Calculated properties

r2SCAN+rVV10 predicts that SiHCl3 on the Si(100)-(2×1):Cl surface, one Cl on every dimer atom (coverage 0.85 per nm², intact) has a deformation energy of the surface of 0.00 eV, a deformation energy of the adsorbate of 0.00 eV, an interaction energy of the deformed adsorbate and surface of -0.27 eV, a nonlocal dispersion term of the adsorption energy of -0.20 eV, a zero-point energy change on adsorption of 0.01 eV and a highest harmonic wavenumber of the adsorbate of 2301 cm-1.
r2SCAN+rVV10 gives SiH3(NMe2) adsorbed on amorphous SiO2 with 4.1 OH per nm² (coverage 0.69 per nm², intact) (remark: one small patch, and a learned potential made the glass; the surface is metastable, as it has a lower form) a deformation energy of the surface of 0.17 eV, a deformation energy of the adsorbate of 0.06 eV, an interaction energy of the deformed adsorbate and surface of -1.05 eV and a nonlocal dispersion term of the adsorption energy of -0.25 eV.